Crystal	Symmetry	System	Method	Result
ScPt2Sn	Fm-3m	-	DFT-r2SCAN	unscreened plasma energy of free electrons 5.91 eV; lowest plasmon 13.33 eV; plasmonic quality −ε1/ε2 at 633 nm 1.2; sunlight absorbed by an opaque piece 36 %; daylight through a 10 nm film 53 %; mean interband ε2 from 800 to 2500 nm 38
Rb₂CaMnCl₆	#225	-	r2SCAN+U+rVV10	field gradient Vzz (Rb) 0.00 ×10²¹ V/m²; field gradient Vzz (Ca) 0.00 ×10²¹ V/m²; field gradient Vzz (Mn) 0.00 ×10²¹ V/m²; field gradient Vzz (Cl) 5.94 ×10²¹ V/m²; field gradient's asymmetry (Cl) 0.00; quadrupole coupling size (Cl) 11.7 MHz
La₃Ni₂Pt₇	#166	-	DFT-r2SCAN	volume 18.5 Å³ per atom
BiNbO₄	#15	-	DFT-r2SCAN	bulk modulus 138 GPa
YHfRu2	Fm-3m	-	DFT-r2SCAN	plasma frequency 6.04 eV; rms Fermi velocity 7.84 ×10⁵ m/s; resistivity times mean free path 10.9 ×10⁻¹⁶ Ω m²
RbNp₂F₁₁	#72	-	DFT-r2SCAN	energy above hull 3 meV/atom; cohesive energy 4.93 eV/atom; density 4.35 g/cm³; formation energy with spin-orbit coupling -3.586 eV/atom
BaMnO₃	#187	-	r2SCAN+U shifted to the HSE06 gap	refractive index at 589 nm (across c) 2.32; refractive index at 589 nm (along c) 2.51
defect chalcopyrite CdAl2Te4	I-4	-	r2SCAN+rVV10 shifted to the HSE06 gap	theoretical onset above band gap 0.05 eV; onset of direct absorption at 10 per μm 3.33 eV; direct absorption at 589 nm 0.00 per μm; efficiency of an ideal solar cell 0.5 μm thick by direct absorption 9.8 %
Ti₃AlB₄	#47	-	DFT-r2SCAN	nearest neighbours (B–B) 1.75 Å; nearest neighbours (Ti–B) 2.31 Å; nearest neighbours (Al–B) 2.34 Å
La₂Ru₅Ga₉	#139	Ru-99 Mossbauer data	DFT-r2SCAN	mean isomer shift against Ru metal -0.56 mm/s
Ba(SCN)Cl·H2O	Pnma	-	r2SCAN+rVV10	electron effective mass 2.30 electron masses
Li₂ThCl₈	#12	-	r2SCAN+rVV10	nearest neighbours (Cl–Cl) 2.02 Å; nearest neighbours (Li–Cl) 2.32 Å; nearest neighbours (Th–Cl) 2.68 Å
AgIn₂SbTe₂	#36	-	r2SCAN+rVV10	energy above hull 85 meV/atom; cohesive energy 2.92 eV/atom; density 5.78 g/cm³; formation energy with spin-orbit coupling -0.204 eV/atom
LaNiBi	F-43m	-	DFT-r2SCAN	bulk modulus 77 GPa
La₈RuAg₂C	#2	-	DFT-r2SCAN	formation energy -0.19 eV per atom
NiRhZnGe	I-4m2	-	DFT-r2SCAN	nearest neighbours (Ni–Ge) 2.58 Å; nearest neighbours (Ni–Zn) 2.58 Å; nearest neighbours (Rh–Zn) 2.58 Å
Ni₈Pt₂Cu	#12	-	DFT-r2SCAN	magnetic moment 0.59 μB per atom
Cu₂(HF)₂(HF₂)F₂	#15	-	DFT-r2SCAN	electron effective mass 42.00 electron masses
Zr3Ru2In	P4/mmm	-	DFT-r2SCAN	shear modulus 63.7 GPa; Young's modulus 165 GPa; Poisson ratio 0.30; density 8.61 g/cm³; hydrostatic bulk modulus 132 GPa; universal anisotropy index 0.84
MnCuZn₂	#123	-	DFT-r2SCAN	largest spin moment within a sphere 3.86 μB
Cr2ZnC	P63/mmc	-	DFT-r2SCAN	field gradient Vzz (Cr) 1.09 ×10²¹ V/m²; field gradient's asymmetry (Cr) 0.69; quadrupole coupling size (Cr) 3.97 MHz; highest NQR line (Cr) 2.13 MHz; field gradient Vzz (Zn) -6.62 ×10²¹ V/m²; field gradient's asymmetry (Zn) 0.04
SrRhSbO6	P312	-	DFT-r2SCAN	electrons per atom (filled shells, O 2p) 4.9; band centre from the valence band top (filled shells, O 2p) -3.16 eV
Nb2AlSb3	P-4m2	-	DFT-r2SCAN	permittivity at 633 nm (ε1) 16; permittivity at 633 nm (ε2) 17
TaCrB	#62	-	DFT-r2SCAN	resistivity times mean free path along worst axis 22.5 ×10⁻¹⁶ Ω m²